formula; space group; method; result; expt.
RhTi₅; No. 65; DFT (r2SCAN); total magnetic moment per atom 0.0 μ_B/atom; -
AcGeMoO₆; No. 149; r²SCAN+U; energy separation to the next valence band of the same spin 1.68 eV; -
Al₂In₃Zr₃; No. 189; DFT (r2SCAN); bulk resistivity times mean free path along the axis where the product is largest 78.0 ×10⁻¹⁶ Ω m²; -
CoBa₂O₄; No. 14; r²SCAN+U; "me*[010] 3.1 m_e; me* along c 31 m_e"; -
Ag₃Ca; No. 59; DFT (r2SCAN); "closest Ag–Ag contact distance 2.88 Å; Ca–Ag nearest-neighbor distance 3.09 Å"; -
Rh₁₂Sr₂Ge₇; No. 174; DFT (r2SCAN); calculated electronic band gap 0.0 eV; -
BiZnBa₂Sb; No. 36; hybrid DFT (HSE06); calculated electronic band gap 0.6 eV; -
barium cyanamide (BaCN₂); No. 166; DFT (r2SCAN); E_f -0.9 eV/atom; BaCN2 (phase not stated): formation enthalpy -63.8 kcal/mol (298 K)